DFT results

vdW-DF2 predicts that EtNH2 adsorbed on bare TiN(100) (coverage 0.86 per nm², intact) has a shortest bond from adsorbate N to surface Ti of 2.35 Å. rev-vdW-DF2 predicts that SiCl2N(CH3)2 adsorbed on Si/Ti-terminated C54-TiSi2(131) (axes a < b < c) (remark: some starts fell apart, so it may be short-lived) has a shortest N–Ti bond length between adsorbate and surface of 2.22 Å, a shortest Si–Ti bond length between adsorbate and surface of 2.60 Å, a shortest Cl–Ti bond length between adsorbate and surface of 2.52 Å, a maximum C-N bond length within the adsorbate of 1.50 Å, a nitrogen–silicon bond length in the adsorbate of 1.87 Å and a maximum Si-Cl bond length within the adsorbate of 2.38 Å. r2SCAN+rVV10 predicts that NH on clean anatase TiO<sub>2</sub>(101) (coverage 0.86 per nm², intact) (remark: a bond of the surface opens) has a shortest bond from adsorbate N to surface Ti of 2.02 Å, a shortest bond from adsorbate N to surface O of 1.40 Å and a largest-magnitude change in N-H bond length on adsorption (signed) of -0.017 Å. rev-vdW-DF2 gives CH<sub>3</sub>NH<sub>2</sub>(ads) on TiSi(210) (Si-term., b < c < a) a shortest N–Ti bond length between adsorbate and surface of 2.25 Å, a carbon–hydrogen bond length in the adsorbate of 1.10 Å, a carbon–nitrogen bond length in the adsorbate of 1.48 Å and a nitrogen–hydrogen bond length in the adsorbate of 1.02 Å. rev-vdW-DF2 gives N<sub>2</sub>O on the bare titanium (0001) surface (coverage 0.84 per nm², intact) (remark: the program warned about an electronic state; at best metastable, as a reacted form is lower in r2SCAN+rVV10) a shortest bond from adsorbate N to surface Ti of 1.95 Å. rev-vdW-DF2 predicts that HN(CH<sub>3</sub>)<sub>2</sub> on the mixed silicon/titanium-terminated Ti<sub>5</sub>Si<sub>3</sub> (0001) surface (remark: the program warned about an electronic state) has a shortest N–Ti bond length between adsorbate and surface of 2.27 Å and a carbon–nitrogen bond length in the adsorbate of 1.48 Å.